Task: estimate the r²SCAN+SOC result for Al4As2InSb3(010) surface in No. 8 (thickness t = 4.3 Å) (remark: doubtful: it includes the strain energy of another functional's geometry).
Answer: surface energy per unit area 0.51 J m-2

Task: estimate the WC result for RuCoNi2 in P-6m2.
Answer: N(E) within ~0.2 eV of E_F 1.325 states/eV per atom, average band velocity magnitude at E_F 2.554 10⁵ m/s, spin polarization P close to the Fermi level -35.95 % and largest single-site spin moment (m_max) 1.722 Bohr magnetons

Task: estimate the PBEsol result for MoCo3SiGe3 in P1.
Answer: N(E) within ~0.4 eV of E_F 0.839 states/eV per atom and ΔE_mix vs. R3 MoCo3Si4 and R3 MoCo3Ge4 8.748 meV atom⁻¹

Task: estimate the HSE06 result for the (100) surface of Li2HgHF6 in C2/m (11.2 Å film).
Answer: E_vac − E_CBM 8.13 eV

Task: estimate the PBEsol result for a neutral Ba vacancy defect (site 1 of 2) in 4H-BaCrO3 (periodic cell with 40 atoms) (remark: not the ground state).
Answer: mean outward displacement of first-shell atoms from the defect site 0.023 Å and greatest distance moved by any host atom 0.126 Å

Q: What does HSE06 give for AuClCsRb(11-20) surface in No. 160 (thickness t = 12.0 Å)?
A: The nearest-neighbor distance averaged over all atoms is 3.360 Å, the slab thickness between the outermost nuclei is 10.14 Å and the minimum nearest-neighbour distance is 3.235 Å.

Q: What does r2SCAN give for the (001) surface of TiMoSi4 in C2/m (14.1 Å film)?
A: The nearest-neighbor distance averaged over all atoms is 2.464 Å, the slab thickness between the outermost nuclei is 12.64 Å and the minimum nearest-neighbour distance is 2.391 Å.

Task: estimate the optPBE-vdW result for the (100) surface of Cd4ZnSeTe4 in I-4m2 (6.7 Å film).
Answer: ionization potential (IP) 5.40 eV

Q: What does HSE06 give for a neutral N vacancy defect (site 4 of 7) in Al4Ga4N7P in No. 8 (relative to the pure elements, supercell of 32 atoms) (remark: doubtful: it includes the strain energy of another functional's geometry)?
A: The defect formation energy is 3.93 eV.

Task: estimate the PBEsol result for a neutral Ge-on-Fe antisite defect (site 1 of 3) in CoFe12Ge3 in No. 221 (periodic cell with 32 atoms).
Answer: N(E) within ~0.4 eV of E_F 0.967 states/eV per atom, spin polarization P close to the Fermi level -17.96 %, total spin moment per cell 44.79 Bohr magnetons and largest single-site spin moment (m_max) 2.520 Bohr magnetons

Task: estimate the HSE06+D3 result for Hf3S5Te in P31m.
Answer: theoretical direct band gap 1.999 eV

Q: What does HSE06 give for Lu at the La position (next to 3 As, 2 Bi and 1 Te) in As3BiLa6Te2 in No. 2 (1 out of 18)?
A: The substitutional energy is 0.75 eV.

Q: What does SevenNet-0 (machine-learned potential) give for Cu3InSe4 in No. 121?
A: The polycrystalline shear modulus in the Voigt-Reuss-Hill approximation is 12.63 GPa, the VRH-averaged elastic modulus E is 35.35 GPa, the elastic stiffness coefficient c11 is 67.85 GPa, the elastic stiffness coefficient c12 is 54.84 GPa, the elastic stiffness coefficient c13 is 53.92 GPa and the elastic stiffness coefficient c33 is 67.21 GPa.

Q: What does PBEsol give for CrPd3Ti4(110) surface in No. 123 (thickness t = 8.3 Å)?
A: The nearest-neighbor distance averaged over all atoms is 2.593 Å, the slab thickness between the outermost nuclei is 6.509 Å and the minimum nearest-neighbour distance is 2.458 Å.

Task: estimate the HISS result for Cd3Se2Te3Zn2(11-20) surface in No. 160 (thickness t = 4.4 Å).
Answer: theoretical VBM–CBM gap 3.14 eV

Q: What does PET-MAD-S 1.6 (machine-learned potential) give for the (11-20) surface of ScPdSi in P-6m2 (4.2 Å film)?
A: The surface energy per unit area is 1.78 J m-2.